Q: What does r2SCAN+rVV10, from the optical spectrum give for Ga7Hf8N8S2Cl4 [P-3] (wavelength: 633, thickness: 10)?
A: The conduction-electron plasma energy is 5.08 eV.

Q: What does Boltzmann equation in PET-OMat, on a structure that the potential relaxed and DFT didn't give for tetragonal BaSr₄Co₂N₄ [No. 130] (temperature: 300)?
A: The MLIP-BTE fraction of phonon thermal conductivity arising from intermode tunneling at 300 K is 12.43 %, the four-phonon scattering fraction for heat-carrying phonons at 300 K (BTE, MLIP) is 14.3 %, the mean free path above which phonons carry half of the heat at 300 K (Boltzmann transport, machine-learned potential) is 37.5 nm, the a-axis lattice thermal conductivity at 300 K (BTE, machine-learned potential) is 2.27 W m-1 K-1, the phononic thermal conductivity κ_ph parallel to the crystallographic b axis at 300 K from the BTE with a machine learning potential (MLP) is 2.27 W m-1 K-1 and the κ_ph ∥ c (300 K, BTE, ML potential) is 2.22 W m-1 K-1.

Task: estimate the HSE result for Ag2In2TeSe3 [C2].
Answer: calculated minimum direct band gap 0.93 eV

Task: estimate the HSE result for PbInSeI [R3m].
Answer: calculated E_gap 0.51 eV